SOGGA predicts that the (100) surface of Ca2ZnNAs (P21/m) (12.7 Å film) (remark: doubtful: it includes the strain energy of another functional's geometry) has a surface energy γ of 0.8 J/m2.
DFT (PBEsol) predicts that the (010) surface of orthorhombic Cu2O3 (Fdd2) (8.9 Å thick film) has a surface energy γ of 1.2 J/m2.
DFT (PBEsol) gives the (110) surface of tetragonal Sc2Au3Ag (P4mm) (9.9 Å thick film) a surface energy γ of 1.3 J/m2.
DFT (PBEsol) gives the (001) surface of tetragonal Mg2Sc2Co (I4/mmm) (10.0 Å thick film) a surface energy γ of 0.8 J/m2.